Calculated properties

DFT (LDA) predicts that TaPd2 [Immm] (+3.6% biaxial strain in the (001) plane, other dimensions held) has a mean Fermi velocity of 5.021 10⁵ m/s, an energy relative to the unstrained cell of 61.58 meV/atom and a mean in-plane stress, positive in tension of 16.90 GPa.
DFT-HSE06 gives Ta2NbCN2 [#40] (fixed Ta2VCN2 cell) a density of states within about 0.4 eV of the Fermi level of 0.170 states/eV per atom.
DFT-r2SCAN gives In3NbTe2 [I4/mmm] (on the lattice of In3SbTe2) (remark: without LO-TO splitting) a top optical phonon of 168 cm⁻¹.
DFT-PBEsol predicts that CrFe2Pd2 [Fmmm] (remark: doubtful) has a net moment of 0.68 μB per atom.
DFT (LDA) predicts that Zn2SiO4 phase II (remark: doubtful: it includes the strain energy of another functional's geometry) has an energy of formation of -2.29 eV per atom. As measured, Zn2SiO4 (willemite, R-3) has a formation enthalpy of -391.9 kcal/mol (298 K).
DFT-r2SCAN predicts that Sr3CaSe8 [P2] (+1.6% uniaxial strain along [001]) has a volume of 28.6 Å³ per atom.
DFT-r2SCAN predicts that chalcopyrite CuAlTe2 (biaxial ε∥ = -1.5%, (100) plane) has a lowest optical phonon at the zone centre (negative if imaginary) of 59.46 cm⁻¹.
EAM (force field) predicts that Ti3Mo2 [#166] has a volume of 16.8 Å³ per atom.